First-principles data

transition-state theory on optB88-vdW//r2SCAN+rVV10 run on clean TiN (100) facet, reaction Y(MeCp)3 → C18H20Y* + H* (by C-H scission, with the H going to the surface's N; Y(MeCp)3 = tris(methylcyclopentadienyl)yttrium), 1.16 nm² slab cell, gas phase at 10 Pa (remark: r2SCAN+rVV10 missed its lab check on sticking probabilities; the product can fall back, so it assumes a further step that takes 1 s; with estimated vibrations) finished: log10 of the net rate per site in s⁻¹, ignoring competing reactions (150 °C) = -12.7, log10 of the net rate per site in s⁻¹, ignoring competing reactions (250 °C) = -13.2, log10 of the net rate per site in s⁻¹, ignoring competing reactions (350 °C) = -13.5, log10 of the net rate per site in s⁻¹, ignoring competing reactions (450 °C) = -13.7
transition-state theory on r2SCAN+rVV10 run on Pt (111), bare, reaction Ru(EtCp)(NC4H4) → Ru(EtCp)* + NC4H4* (Ru(EtCp)(NC4H4) = (ethylcyclopentadienyl)(pyrrolyl)ruthenium), 1.07 nm² slab cell, gas phase at 10 Pa (remark: this method missed its lab check on sticking probabilities; a lower, reacted state exists; its electronic state is in doubt; with estimated vibrations) finished: log10 of the net rate per site in s⁻¹, ignoring competing reactions (150 °C) = 4.2, log10 of the net rate per site in s⁻¹, ignoring competing reactions (250 °C) = 4.2, log10 of the net rate per site in s⁻¹, ignoring competing reactions (350 °C) = 4.1, log10 of the net rate per site in s⁻¹, ignoring competing reactions (450 °C) = 4.1
transition-state theory on optB88-vdW//r2SCAN+rVV10 run on bare C54-TiSi₂(001) slab, reaction C4H10O3P* + H2 → BuPO3H2 + H* at a full inhibitor layer of butylphosphonic acid (bound by BuPO3H2 → PC4H10O3* + H*; 3.8 per nm²), 1.57 nm² slab cell, gas phase at 10 Pa (remark: r2SCAN+rVV10 missed its lab check on layers' densities and losses; a higher saddle may lie on the way; may be too slow, as its settled product isn't used; the loss may only thin the layer; the slab has a lower form) finished: log10 of the net rate per site in s⁻¹, ignoring competing reactions (150 °C) = -36.9, log10 of the net rate per site in s⁻¹, ignoring competing reactions (250 °C) = -27.8, log10 of the net rate per site in s⁻¹, ignoring competing reactions (350 °C) = -21.6, log10 of the net rate per site in s⁻¹, ignoring competing reactions (450 °C) = -17.2
transition-state theory on optB88-vdW//r2SCAN+rVV10 run on bare Cu(111), reaction MoO2(acac)2 → MoO(acac)2* + O* (MoO2(acac)2 = bis(acetylacetonato)dioxomolybdenum), 1.48 nm² cell, gas at 10 Pa (remark: r2SCAN+rVV10 missed its lab check on sticking probabilities; the path was followed in a higher electronic state; the product can fall back, so it assumes a further step that takes 1 s; with estimated vibrations) finished: log10 of the net rate per site in s⁻¹, ignoring competing reactions (150 °C) = -12.4, log10 of the net rate per site in s⁻¹, ignoring competing reactions (250 °C) = -10.7, log10 of the net rate per site in s⁻¹, ignoring competing reactions (350 °C) = -11.5, log10 of the net rate per site in s⁻¹, ignoring competing reactions (450 °C) = -12.2